DFT results

Ti_4/β-Mo2N(001) (bare surface), lowest-lying isomer found, unreacted with the support by r2SCAN+rVV10 (remark: this method missed its lab check; rests on an intact structure that is metastable against reacting with the surface; the slab's magnetism may be an artefact) → per-atom dissociation energy of the supported cluster into isolated adatoms 0.70 eV, energy required to detach a single atom from the cluster onto the bare surface as an isolated adatom 1.19 eV, energy per atom relative to the bulk metal 0.09 eV, binding energy per atom relative to free atoms (positive = bound) 4.78 eV, ΔE of fission into supported clusters of size 2 and 2 1.42 eV
rutile TiO2 with 1 Ti replaced by Be and 2 O by F in a supercell of 16 formula units, configuration: lowest energy found, geometry: stress-free, space group: P1, axes: ideal rutile with a ≤ b, single domain, 0 K, fixed strain by DFT-LDA (remark: the same calculation in r2SCAN+rVV10 missed its lab check; the rutile cell is partly reconstructed; the rutile cell can't hold a distortion that may lower it; undoped rutile TiO2 comes out much too soft) → large-signal εr (E ∥ c, ±1 MV/cm) 131, dielectric polarization induced by a c-axis bias of 1 MV/cm of the stiffer polarity 11.48 μC cm⁻², energy storage density at 1 MV/cm in the stiffer direction along the c axis 5.64 J/cm³, field-induced polarization at 1 MV/cm along c (softer field polarity) 11.56 μC cm⁻², U_stored (E = 1 MV/cm, E ∥ c, softer polarity) 5.72 J/cm³
aluminum (110) surface, bare before adsorption, with 13.3 × 10¹⁴ N atoms/cm² adsorbed, removal of one surface atom as Al(g), surface unit cell of 0.90 nm² by rev-vdW-DF2//r2SCAN+rVV10 (remark: not checked against measurements; a rebuilt layer, which a real surface needn't reach; an upper bound) → ΔE_rem (minimum over sites found, any ligands supplied by the surface) 3.40 eV
InGaZnO4 (amorphous, quench rate = 270 K/ps), O atom (of a hydroxyl; neighbours Ga at 1.85 Å (which has 4 O), Zn at 1.99 Å (4 O); H at 0.975 Å; 0.98 Å from the defect) at an O vacancy holding two H (charge +2; as one H on metal and a hydroxyl; the missing O was bonded to 1 In, 1 Ga and 2 Zn; nearest metals Ga at 1.8 Å, In at 2.1 Å, Zn at 2.4 Å, Zn at 2.5 Å and In at 3.5 Å) by r2SCAN ΔSCF (remark: a learned potential made the glass; without the cell's charged background, about 0.2 eV higher per unit of positive charge) → O 1s core-level shift (CLS) from the mean O binding energy in the pristine film 2.00 eV
α-cristobalite SiO2(101) with 4.9 single silanols per nm², band of the bend of CH bonded to two C and Ru (mixed with the C-C stretch of CH bonded to two C and Ru; the 4th highest in wavenumber of 5 such; 2 modes per cell) at the reacting site after the step O-H* + Ru(EtCp)(dmpd) → O-Ru(EtCp)* + Hdmpd (dmpd = 2,4-dimethylpentadienyl), 1.6 nm² cell by r2SCAN+rVV10 (remark: such values missed their lab check in r2SCAN+rVV10; the product may have lower forms) → min. harmonic freq. in the band 1024 cm⁻¹, maximum harmonic wavenumber among the band's modes 1051 cm⁻¹
silicon nitride, recoil event initiated on the silicon sublattice, one simulation in a β-Si3N4-type supercell of 182 atoms at 0 K, atom bound to 4 N atoms given 81 eV of kinetic energy in the [-0.9 -0.1 1 -0.09] direction, 56° off the direction of a bonded atom, along a line passing 1.3 Å from the N atom 3.0 Å further on by HSE06 on r2SCAN geometries (remark: not checked against measurements) → trajectory maximum of E_pot − E_pot(perfect crystal) 56.39 eV
the gas-phase abstraction SiH2I2 + CH3 → SiHI2 + CH4 by transition-state theory with Eckart tunneling on PW6B95-D3(BJ)//ωB97X-D3(BJ) → log10(k∞/cm³ molecule⁻¹ s⁻¹) at 100 °C -13.2, log10(k∞/cm³ molecule⁻¹ s⁻¹) at 200 °C -13.0, log10(k∞/cm³ molecule⁻¹ s⁻¹) at 300 °C -12.9, log10(k∞/cm³ molecule⁻¹ s⁻¹) at 400 °C -12.7
CH2CHCCH adsorbed on the Al/Ir-terminated IrAl(110) surface by RPBE//rev-vdW-DF2 (remark: the same calculation in rev-vdW-DF2 missed its lab check) → E_ads (negative if bound) -1.78 eV, formation energy referenced to gas-phase CH4 and H2 5.34 eV
gas-phase AlH(CH3)2 + SiCl2 → Al(SiHCl2)(CH3)2 insertion intermediate, off-pathway species, S = 0, with both reactant-side and product-side bonds by ωB97X-D3(BJ) → distance between the Al and H atoms whose bond is broken in the reaction 1.79 Å, MBO of the Al–H bond that breaks in the reaction 0.35, Al–Si separation for the bond created by the reaction 2.90 Å, Al–Si Mayer BO (bond made in the reaction) 0.19, Si–H separation for the bond created by the reaction 1.65 Å, Si–H Mayer BO (bond made in the reaction) 0.58
a 5-atom Pt cluster on bare TiN(111), ending in Ti, lowest form found, unreacted with the surface by GGA-PBEsol (remark: the same calculation in r2SCAN+rVV10 missed its lab check; includes a change of the slab's own moment; a larger cell may hold a lower, longer shape; the program warned about an electronic state; the slab's magnetism may be an artefact) → binding energy per atom relative to free atoms (positive = bound) 7.53 eV
dissociation of adsorbed CHCCHCHCHCHO into adsorbed CHCCHCCHCHO and H on Ru(0001) by r2SCAN+rVV10//rev-vdW-DF2 (remark: the same calculation in rev-vdW-DF2 missed its lab check) → activation barrier relative to the adsorbed reactant 0.37 eV
Cl substituting for Cu at the metastable form of the coincidence interface of Al-terminated θ-CuAl2(001) with N-terminated WC-type TaN(0001), most stable site, solute coverage 1 atom per 1.08 nm², 3:15 coincidence cell, 15° rotation, TaN strained 0.1% and -3.7% by r2SCAN meta-GGA (remark: an idealized interface, with no sites tried inside the TaN; the clean interface may be only metastable; a lower structure may exist) → shortest Cl–Al interatomic distance involving the solute 2.37 Å, shortest Cl–Cu interatomic distance involving the solute 2.46 Å, shortest Cl–N interatomic distance involving the solute 3.10 Å, Bader charge of the Cl solute -0.83 e, atomic volume of the Cl solute (Voronoi) 19.2 Å^3
bare NiSi(010) slab cut from the Pnma cell with b as its shortest edge, (dimethylamino)trimethylsilane adsorbed, 1.13 nm² surface unit cell by r2SCAN+rVV10 (remark: not checked against measurements; the slab has a lower form) → E_ads of the molecule (negative = bound) -1.54 eV
MoOF4 adsorbed on Mo(110) already carrying 10.7 H adatoms per square nanometre, 1.12 nm² surface supercell by optB88-vdW//rev-vdW-DF2 (remark: the same calculation in rev-vdW-DF2 missed its lab check on clean surfaces) → E_ads (negative if bound) -3.01 eV
gaseous ZrCp(OH)2, name: (cyclopentadienyl)dihydroxozirconium by ωB97X-D3(BJ) → shortest Zr–C bond length (central atom to ligand) 2.478 Å, longest Zr(center)–C(ligand) distance 2.532 Å, centre-to-ligand Zr–O distance 1.943 Å, minimum angle between the Zr–Cp and Zr–O axes 120 °, widest Cp-Zr-O bond angle 124 °, θ_O-Zr-O 115 °
α-AlF3(01-12) at its fivefold site, reaction Al(acac)2* + F* + Sn(acac)2(g) → Al(acac)3* + SnF(acac)(g) at a top Al atom (originally bonded to 5 F), 1.92 nm² cell by r2SCAN+rVV10 (remark: not checked against measurements; a state may be metastable) → energy of reaction for ligand uptake 1.25 eV
tetragonal La2Rh2Cd [P4/mbm], geometry optimized at the r²SCAN level by LAK + Boltzmann transport with a constant relaxation time (remark: the same calculation in r2SCAN missed its lab check on Hall coefficients for a constant mean free path) → initial slope dρ_H/dB of the ordinary Hall resistivity for B ∥ a at 295 K (negative if electron-like) -5.16 ×10⁻¹⁰ m³/C, low-field ordinary Hall coefficient RH at 295 K for B ∥ c -10.2 ×10⁻¹⁰ m³/C, orientation-averaged normal Hall coefficient at 295 K (low field, negative for n-type conduction) -6.83 ×10⁻¹⁰ m³/C
interstitial Cl in a stack of orthorhombic Hf0.5Zr0.5O2 between TiN(111) electrodes with 5.6 more O per nm², 1.5 Å from the outermost electrode layer at interface 1, areal density 6.3×10¹³ cm⁻² by GGA-PBEsol (remark: one site in one model; the defect moves or rebonds away from this site; the oxide holds a little charge at the Fermi level; only its sign was checked against measurements) → change in n-type Schottky barrier height, ΔSBH_n (positive with rising EWF) -0.04 eV
gas-phase DEA channel RhF(OH) + e⁻ → RhF⁻ + OH by r2SCAN-D4//ωB97X-D3(BJ) (remark: not checked against measurements; a ground state's spin is unsure; an electronic state is unsure) → minimum energy thermochemically required for the reaction at 0 K 2.14 eV
amorphous TiO2 film surface with an areal OH density of 4.1/nm², reaction O-H* + Ru(tmm)(CO)3 → O-Ru(CO)3(tmm·H)* (Ru(tmm)(CO)3 = tricarbonyl(trimethylenemethane)ruthenium) at a full inhibitor layer of acetylacetone (enol) (bound by Hacac + OH* → C5H7O2* + H2O; 2.0 per nm²), surface cell area 1.46 nm², p = 10 Pa by transition-state theory on ωB97M-V//r2SCAN+rVV10 (remark: not checked against measurements; from a constrained structure, not a true saddle; one patch of a glass that a learned potential made; the product can fall back, so it assumes a further step that takes 1 s; with estimated vibrations) → log10 of net reaction events per site per second at 150 °C, disregarding competing reactions -10.6, log10 of net reaction events per site per second at 250 °C, disregarding competing reactions -11.0, log10 of net reaction events per site per second at 350 °C, disregarding competing reactions -11.5
LuPdAl [P-62m] by PBEsol + Boltzmann transport (remark: the same calculation in r2SCAN missed its lab check; the lattice has imaginary phonons at 295 K in one or more functionals) → electron-phonon resistivity at 373 K along [100] 49.7 uOhm cm, phonon-limited electrical resistivity along c at 373 K 21.7 uOhm cm, phonon-limited electrical resistivity at 373 K, averaged over directions 34.7 uOhm cm
AlN with the flat-layer hexagonal structure, held unbuckled, in-plane lattice fixed to that of wurtzite (0001) at +2% biaxial strain by r2SCAN+rVV10 → effective CN of Al 4.0, mean interatomic distance from Al to its bonded neighbors 1.873 Å, effective CN of N 4.0, mean interatomic distance from N to its bonded neighbors 1.873 Å
N(CH3)2 adlayer on the Ru/Si-terminated RuSi(110) surface (CsCl structure), 0.97 nm² surface supercell by RPBE//rev-vdW-DF2 (remark: not checked against measurements; the surface itself rearranges; a forced packing, past saturation) → ΔEf per adsorbate at θ = 7.2 nm⁻² (ref. CH4(g), NH3(g), H2(g)) 4.45 eV
(10-13)[1-210] symmetric tilt GB in hcp Re by r2SCAN meta-GGA (remark: this method missed its lab check) → GB energy 0.571 J m⁻², ΔV/A 0.07 Å